| compound | symmetry | functional | result |
|---|---|---|---|
| Cu₂NiS₄ | Imma | r²SCAN | ρλ product along the least favorable axis 23.7 ×10⁻¹⁶ Ω m² |
| BaGaGe | P6̄m2 | r²SCAN | ρλ product along the least favorable axis 49.8 ×10⁻¹⁶ Ω m² |
| La₂RhBi₄ | P4̄m2 | r2SCAN+rVV10 | ρλ product along the least favorable axis 136 ×10⁻¹⁶ Ω m² |
| Sc6Sn2Sb | P-62m | r²SCAN | ρλ product along the least favorable axis 41.6 ×10⁻¹⁶ Ω m²; spin polarization P of the electric current 8 % |
| Pd₅Te | Cmmm | r²SCAN | ρλ product along the least favorable axis 17.5 ×10⁻¹⁶ Ω m² |
| Mg2Zr | C2/m | r²SCAN | ρλ product along the least favorable axis 20.0 ×10⁻¹⁶ Ω m² |
| ScNiRh₄In₂ | P4/mmm | r²SCAN | ρλ product along the least favorable axis 77.0 ×10⁻¹⁶ Ω m² |
| V₅CP₂ | Pbam | r²SCAN | ρλ product along the least favorable axis 24.2 ×10⁻¹⁶ Ω m² |